Task: estimate the PET-MAD-S 1.6 (machine-learned potential) result for CuGaSe2 (Pmn21) ((100)-plane biaxial strain: +2%, cell clamped out of plane).
Answer: ΔE vs. the undeformed cell 7.576 meV per atom and mean in-plane stress σ_∥ (positive = tensile) 2.634 GPa

Task: estimate the HSE06@PBE result for ordered Sn0.5Si0.25Ge0.25O2 (Cmmm) (under 2 GPa).
Answer: calculated band-gap energy 3.43 eV

Task: estimate the PBE+U result for BiCr2FeO6 (R3).
Answer: volume per atom 11.7 Å3/atom

Q: What does DFT (r2SCAN) give for O6PbSnTi2 (P4/mmm)?
A: The crystal density is 7.082 g/cm3, the average nearest-neighbor distance is 2.125 Å, the unit-cell edge length a is 3.930 Å, the length of lattice vector c is 7.859 Å and the avg. NN distance at the Pb site (12 neighbors) is 2.787 Å.